Calculated properties

r2SCAN predicts that ilmenite-type zinc metatitanate (R$\bar{3}$, no. 148) has a Frohlich mass (hole) of 1.6 mₑ and a Frohlich mass (electron) of 4.0 mₑ.
r2SCAN gives CoSbS (P213) (at 300 K) a frequency at 50% cumulative lattice thermal conductivity for 100 nm grains of 87 cm⁻¹ and a frequency at 90% cumulative lattice thermal conductivity for 100 nm grains of 137 cm⁻¹.
r²SCAN and r²SCAN+rVV10 predicts that Sb$_{2}$TeS$_{2}$ (R3m, no. 160) has a high-frequency relative permittivity of 20.6, a vibrational part of the static dielectric constant of 197, a refr. index of 4.54, a birefringence Δn of 1.392, a reflectance in the transparent region below the gap of 0.408 and an electronic polarizability α$_{e}$ of 27.8 Å³ per formula unit.
r2SCAN predicts that Rb$_{2}$In$_{2}$B$_{2}$P$_{4}$O$_{16}$(OH)$_{2}$ (P$\bar{1}$, no. 2) has a static ε$_{r}$ of 6.0.